gaseous Nb(NtBu)F3⁺, doublet, cation of: (tert-butylimido)trifluoroniobium by ωB97X-D3(BJ) => ZPE 3.611 eV
gaseous ZrCp(OH)3⁺, doublet, cation of: (cyclopentadienyl)trihydroxozirconium by ωB97X-D3(BJ) => ZPE 3.262 eV